r2SCAN+rVV10 with HSE06 band edges predicts that a film of GdScO3(110) (Pnma) on GaN(10-10) (P63mc) (remark: 4f levels left out) has a valence offset (film less substrate) of -1.15 eV and a conduction offset (film less substrate) of 1.94 eV.
r2SCAN+rVV10 with HSE06 band edges predicts that a film of BP(110) (F-43m) on YNiSb(110) (F-43m) has a valence offset (film less substrate) of -0.32 eV and a conduction offset (film less substrate) of 1.23 eV.
r2SCAN+rVV10 with dielectric-dependent hybrid r2SCAN band edges predicts that a film of ZnSnAs2(100) (I-42d) on ZnSnP2(100) (I-42d), fit 2 (remark: not checked against measurements) has a valence offset (film less substrate) of 0.46 eV and a conduction offset (film less substrate) of -0.69 eV.
r2SCAN+rVV10 with HSE06 band edges predicts that the phosphorene/MoSSe vdW heterojunction has an electron barrier from the lower sheet into the upper of -0.177 eV.
HSE06 + SOC predicts that the InSb0.125As0.875/Al0.9375In0.0625Sb heterojunction (substrate: AlSb(001)) has an electron barrier from the first layer into the second of 1.454 eV, a hole barrier from the first layer into the second of -0.066 eV, a calculated first layer's gap of 0.102 eV and a calculated second layer's gap of 1.491 eV.
r2SCAN+rVV10 gives Au(111) on an YOF(0001) (rhombohedral oxyfluoride type) substrate (remark: this method failed a lab check: a work of adhesion's change between two substrates) a work of separation of 0.46 J/m², a work of adhesion (at most twice the metal's surface energy) of 0.46 J/m² and a contact angle of 129 degrees.
r2SCAN+rVV10 gives BN(0001) (P63/mmc) on 1L-ZrS2 (remark: this method missed its lab check) a static permittivity of the film's bulk crystal along the normal of 3.34 and an electronic permittivity of the film's bulk crystal along the normal of 2.77.
a dielectric-dependent hybrid + SOC predicts that the CaSnO3/KTaO3 heterojunction (substrate: KTaO3(001)) has a hole barrier from the first layer into the second of -0.617 eV, a calculated first layer's gap of 4.827 eV and a calculated second layer's gap of 3.775 eV.
r2SCAN+rVV10 gives Fddd TiSi2(111) on P63mc AlN(10-10) a shortest distance across of 1.80 Å and an interface dipole of 1.06 eV.
dielectric-dependent PBE0 gives 4H-SiC covered by AlNbO4 (remark: a learned potential made the glass) a calculated insulator gap of 5.867 eV.
a dielectric-dependent hybrid + SOC predicts that the La0.5Y0.5Al0.5Ga0.5O3/NaTaO3 heterojunction (substrate: NaTaO3(001)) has a hole barrier from the first layer into the second of 0.117 eV, a calculated first layer's gap of 6.995 eV and a calculated second layer's gap of 4.481 eV.
r2SCAN+rVV10 gives Ag(001) on La2SiO5(−101) (X1 oxyorthosilicate structure) (remark: this method failed a lab check: a work of adhesion's change between two substrates) a work of separation of 0.75 J/m², a work of adhesion (at most twice the metal's surface energy) of 0.75 J/m² and a contact angle of 115 degrees.
r2SCAN with HSE06 band edges gives AuSb2 in contact with Ge(001) (remark: this method failed its lab check) an electron barrier of 0.63 eV and a hole barrier of 0.03 eV.
r2SCAN+rVV10 predicts that TiAl3(001) (I4/mmm) on AgYTe2(100) (P-421m) has a shortest distance across of 2.54 Å and an interface dipole of -0.97 eV.
r2SCAN predicts that FeNi on amorphous ZrO2 (remark: a learned potential made the glass) has a work function of the parted electrode of 4.300 eV and a unrelaxed work of separation of 1.936 J/m².
r2SCAN+rVV10 with HSE06 band edges gives Ti3B4(001) (Immm) on BN(110) (F-43m) (remark: this method failed a lab check: a barrier's change between two metals on one substrate) an electron barrier of 2.62 eV and a hole barrier of 3.17 eV.